With DFT-r2SCAN, we obtain for a phosphorus-on-indium antisite defect next to a silicon-on-indium substitution in ZB InP (charge +1, Cs symmetry, local vibrational mode: the 9th highest of 10 found about its light atoms, in a phonon gap) (remark: its lab check passed, but had no case like this; the defect has a further local mode, which wasn't calculated; further local modes may be missing) a ²⁸Si→³⁰Si isotope shift of the harmonic frequency for the defect's Si atom of -1.6 1/cm. With DFT-r2SCAN, we obtain for a boron-on-silicon substitution next to interstitial carbon in 4H-SiC (4H polytype, charge 0, Cs symmetry, local vibrational mode: the 4th highest of 5, mostly of atoms other than the defect's C and B, in a phonon gap) (remark: its lab check passed, but had no case like this) a ¹²C→¹³C isotope shift of the harmonic frequency for one C atom 1.52 Å from the defect's C of -15.2 1/cm. Calculations on a gold substitutional next to a carbon substitutional in diamond cubic Si (charge +1, Cs but nearly C3v symmetry, local vibrational mode: the highest of 2, mainly a stretch of Si-C) with DFT-r2SCAN yield a harmonic vibrational frequency shift on substituting ¹³C for the defect's ¹²C of -20.1 1/cm and an isotopic shift Δν in the harmonic approximation (³⁰Si relative to ²⁸Si at a site 1.93 Å from the C of the defect) of -3.2 1/cm. Calculations on a calcium-on-gallium substitution next to a lithium-on-gallium substitution in hexagonal GaN (charge -2, Cs symmetry, local vibrational mode: the 2nd highest of 5 found about its light atoms, mainly a stretch of N-Li, in a phonon gap) with DFT-r2SCAN (remark: its lab check passed, but had no case like this; the defect has a further local mode, which wasn't calculated; further local modes may be missing) yield a change in harmonic vibrational wavenumber on substituting ⁶Li for ⁷Li in the defect of 12.7 1/cm and an isotopic shift in harmonic frequency on replacing ¹⁴N with ¹⁵N at a site 2.04 Å from the defect's Li of -7.0 1/cm. With DFT-r2SCAN, we obtain for a carbon-on-aluminum substitution next to interstitial oxygen in α-Al₂O₃ [R3̄c, #167] (charge +1, C1 symmetry, local vibrational mode: the highest of 4, mainly a stretch of O-C) (remark: its lab check passed, but had no case like this) a harmonic vibrational frequency shift on substituting ¹³C for the defect's ¹²C of -31.8 1/cm and a harmonic isotopic shift on replacing ¹⁶O with ¹⁸O at a site 1.38 Å from the defect's C of -7.9 1/cm. With DFT-r2SCAN, we obtain for a missing hafnium atom next to hydrogen in an interstitial position in monoclinic HfO₂ [P2₁/c, #14] (charge -3, C1 symmetry, local vibrational mode: the 2nd highest of 2, a bend or wag of H across its bond to O) a harmonic isotopic shift on replacing ¹⁶O with ¹⁸O at a site 0.99 Å from the defect's H of -3.4 1/cm. Calculations on a nitrogen-on-oxygen substitution next to a silicon-on-indium substitution in bixbyite In₂O₃ (charge 0, C1 symmetry, local vibrational mode: the highest of 7 found about its light atoms, shared by the defect's Si and N) with DFT-r2SCAN (remark: its lab check passed, but had no case like this; the structure may be metastable in r2SCAN) yield a change in harmonic vibrational frequency on ¹⁵N labelling of the ¹⁴N atom of the defect of -22.5 1/cm and a ²⁸Si→³⁰Si isotope shift of the harmonic frequency for the defect's Si atom of -5.7 1/cm. With DFT-r2SCAN, we obtain for a carbon-on-silicon substitution next to a phosphorus-on-silicon substitution in β-Si₃N₄ (charge -3, C1 symmetry, local vibrational mode: the 2nd highest of 5 found about its light atoms, in a phonon gap) (remark: its lab check passed, but had no case like this; the defect has a further local mode, which wasn't calculated; further local modes may be missing) a harmonic vibrational frequency shift on substituting ¹³C for the defect's ¹²C of -3.4 1/cm and an isotopic shift in harmonic frequency on replacing ¹⁴N with ¹⁵N at a site 1.71 Å from the defect's P of -1.9 1/cm. With DFT-r2SCAN, we obtain for an aluminum-on-silicon substitution next to a germanium-on-silicon substitution in alpha-quartz SiO₂ (charge -1, C1 symmetry, local vibrational mode: the only one, mostly of atoms other than the defect's Al, in a phonon gap) (remark: its lab check passed, but had no case like this) a harmonic isotopic shift on replacing ¹⁶O with ¹⁸O at a site 1.74 Å from the defect's Al of -43.1 1/cm. Calculations on Si on C's site next to interstitial C in C [Fd-3m] (charge -2, Cs symmetry, local vibrational mode: the highest of 2, mainly a stretch of C-C) with DFT-r2SCAN yield a harmonic vibrational frequency shift on substituting ¹³C for the defect's ¹²C of -41.5 1/cm and a ¹²C→¹³C isotope shift of the harmonic frequency for one C atom 1.32 Å from the defect's C of -26.2 1/cm. Calculations on hydrogen in an interstitial position next to interstitial oxygen in monoclinic ordered Hf₀.₅Zr₀.₅O₂ [Pc, #7] (polar orthorhombic phase, Hf and Zr in alternate (001) planes, charge -1, at a 3-fold site of O, C1 symmetry, local vibrational mode: the 2nd highest of 3 found about its light atoms, a bend or wag of H across its bond to O) with DFT-r2SCAN (remark: further local modes may be missing) yield a harmonic ¹⁶O → ¹⁸O isotope shift for the defect O atom of -2.7 1/cm. With DFT-r2SCAN, we obtain for an oxygen-on-nitrogen substitution next to hydrogen in an interstitial position in wurtzite AlN (charge 0, Cs symmetry, local vibrational mode: the 3rd highest of 3) a harmonic frequency shift on replacing the defect's hydrogen with deuterium of -337.3 1/cm and a H/D wavenumber ratio in the harmonic approximation on deuteration of the defect of 1.353. With DFT-r2SCAN, we obtain for hydrogen in an interstitial position next to hydrogen in an interstitial position in 2H-WSe₂ (2H polytype, at the measured lattice, charge 0, Ci but nearly C2h symmetry, local vibrational mode: the 2nd highest of 5, mainly a rattling of the whole H2 molecule) a harmonic isotopic wavenumber shift for H → D substitution at both H sites of the defect of -198.6 1/cm and a harmonic isotopic frequency ratio ω_H/ωD (D substituted at both H sites of the defect) of 1.400. Calculations on hydrogen in an interstitial position next to oxygen in an interstitial position in zinc-blende Si₀.₅Ge₀.₅ (an ordered alloy, charge +1, C1 symmetry, local vibrational mode: the 3rd highest of 5 found about its light atoms) with DFT-r2SCAN (remark: further local modes may be missing) yield a harmonic frequency shift on replacing the defect's hydrogen with deuterium of -31.3 1/cm, a H/D wavenumber ratio in the harmonic approximation on deuteration of the defect of 1.043, a harmonic ¹⁶O → ¹⁸O isotope shift for the defect O atom of -30.9 1/cm and an isotopic shift Δν in the harmonic approximation (³⁰Si relative to ²⁸Si at a site 1.72 Å from the O of the defect) of -5.9 1/cm.